Calculations on Y4GaSe8 (space group F-43m) with r²SCAN+rVV10 yield a density of 4.77 g/cm³, an energy above competing phases of 168 meV/atom, a cohesive energy of 4.89 eV/atom and a states at Fermi level of 0.57 per eV per atom.

With r²SCAN+rVV10, we obtain for Y3SiTe2 (space group I4/mmm) a density of 5.47 g/cm³, a cohesive energy of 5.21 eV/atom and a states at Fermi level of 0.367 per eV per atom.

Calculations on Cu3B2O6 (space group P-1) with r²SCAN+U+rVV10 yield a largest atomic moment of 0.75 μB, a magnetisation of 0.00 T and a lead of parallel spins over the best other order of -12 meV per magnetic atom.

Calculations on SnP2N4 (space group Pna2_1) with HSE06 hybrid DFT yield a theoretical band gap of 3.4 eV.

With r2SCAN meta-GGA, we obtain for Ti6TaPd9 (space group P2/m) (no spin) a volume of 16 Å³/atom.

With r2SCAN meta-GGA, we obtain for CsCo24Ge26 (space group P6/mmm) a volume of 15 Å³/atom.

Calculations on the (001) surface of Hf3InGaN2 (space group P2/m) with r2SCAN meta-GGA (remark: on (001), next to Ga) yield a barrier to splitting gaseous H2O in r2SCAN of 0.26 eV, a barrier to splitting adsorbed H2O in r2SCAN of 0.62 eV and a transition-state energy for splitting H2O in r2SCAN of 0.26 eV.

With r2SCAN meta-GGA, we obtain for Cu9Au2Ge (copper gold germanide) (space group P4/mmm) a net magnetic moment of 0.0 μB/atom.

With r2SCAN meta-GGA, we obtain for intermetallic Na3PtAg2Sn3 (space group Pnma) a volume of 23 Å³/atom.

Calculations on Ca6HfS8 (calcium hafnium sulfide) (space group Fm-3m) with r2SCAN meta-GGA yield a bulk modulus of 55 GPa.

With r2SCAN meta-GGA, we obtain for NiRhO3 (nickel rhodium oxide) (space group R3c) a shear modulus of 100 GPa and a Young's modulus of 263 GPa.

Calculations on Li2CeCl6 (lithium cerium chloride) (space group P4_2/mnm) with HSE06 hybrid DFT yield a theoretical band gap of 2.7 eV.

Calculations on a (2 1 1) slab of Sn5O6 (tin oxide) (space group P2_1/c) with r2SCAN meta-GGA yield a surface energy of 0.5 J/m2.

With r2SCAN meta-GGA, we obtain for LuCo2Si2 (lutetium cobalt silicide) (space group I4/mmm) a formation energy of -0.7 eV/atom.

With r²SCAN+rVV10, we obtain for HfRe2N6 (space group I41/amd) a formation energy of -0.2 eV/atom.

With DD-RSH-CAM with spin-orbit coupling, we obtain for KAg2SbS4 (space group I-42m) a theoretical excess of the least direct gap over the band gap by DD-RSH-CAM of 0.83 eV.

Calculations on TlHo2(AsO4)3 (space group Fddd) with HSE06 hybrid DFT (remark: 4f levels left out) yield a theoretical band gap with spin-orbit coupling of 4.17 eV.

With r2SCAN meta-GGA, we obtain for the (111) surface of RuNbO4 (space group P21/c) a surface energy of 1.3 J/m2.

With r2SCAN meta-GGA, we obtain for Mn3V3O8 (manganese vanadium oxide) (space group P-1) a shear modulus of 53 GPa and a Young's modulus of 145 GPa.

Calculations on MgCdSi2P4 (space group I-4) with r²SCANh yield a theoretical least direct gap of 2.19 eV, a theoretical band gap with spin-orbit coupling of 2.18 eV, a density of 3.14 g/cm³ and an energy above competing phases of -2 meV/atom.

With r²SCAN+rVV10, we obtain for Mg2Sn3Se6S2 (space group P213) a formation energy of -0.8 eV/atom.

With r²SCAN+rVV10, we obtain for Ag5Bi4Se4S5 (space group I4/mmm) a volume of 23 Å³/atom.

With r²SCAN+rVV10, we obtain for Na9Ba10AgTe10F10 (space group P-4) a shear modulus of 20 GPa and a Young's modulus of 50 GPa.

With r2SCAN meta-GGA, we obtain for Ni8OSe15 (space group Cm) a volume of 18 Å³/atom.